Simulation summary

[GFN1-xTB (tight binding)] GeSi5Sn4 [No. 160], (10-10)-plane biaxial strain: +0.5%: energy relative to the unstrained structure = 0.437 meV per atom, average in-plane normal stress (+ tensile, − compressive) = 0.503 GPa